{"formula": "Cu2ZnSnSe4", "sg": "#121", "case": "vacancy on the Zn sublattice, optimal growth conditions for forming the defect", "xc": "r2SCAN with HSE06 band edges", "remark": "further charges may be stable", "formation energy at the VBM for charge state -1 [eV]": 1.66, "formation energy at the VBM for charge state -2 [eV]": 1.87}